Cu8Al7ZrO16 [No. 166] by B3LYP => volume 10.8 Å³/atom